First-principles data

We ran r2SCAN+rVV10 on Ba4AsTe2Br in Cmmm and found that its V/N is 41.1 Å^3/atom.

We ran r2SCAN+rVV10 on LaNaOTe in P4/nmm, No. 129 and found that its V/N is 23.6 Å^3/atom.

We ran DFT (r2SCAN) on the (010) surface of ReCoAu2Al3 intermetallic in Cmcm, No. 63 (without spin polarization) and found that its E_surf is 1.12 J m-2.

We ran r2SCAN+rVV10 on RbPt2RhSe6 in P-31m and found that its D_calc is 6.12 g cm⁻³, its decomposition energy ΔEd (compound minus competing phases) is -8 meV atom⁻¹ and its E_coh per atom is 4.14 eV/atom.

When a ZnCu3LiSi2S7(010) slab in Cc, No. 9 (slab: large) is calculated with the study of adsorption in HSE06 (starting from r2SCAN's structures) (remark: at this coverage), the E_ads(H) from HSE06 is -0.19 eV.

When palladium sulfide (Pd4S) in C2/m, No. 12 is calculated with DFT (r2SCAN), the D_calc is 9.57 g cm⁻³, the E_coh per atom is 4.03 eV/atom and the total DOS at the Fermi energy is 0.597 per eV per atom. When Pd4S (P-421c) is measured, the density is 10.27 g/cm³ (single crystal, 298 K).

We ran DFT (r2SCAN) on rhodium iridium arsenide (Rh5IrAs3) in I-4m2, No. 119 and found that its shear modulus G is 82 GPa and its modulus of elasticity in tension is 218 GPa.

We ran DFT (r2SCAN) on the (10-2) surface of palladium gallium silicide (Pd2GaSi) in P2_1, No. 4 and found that its E_surf is 0.89 J m-2.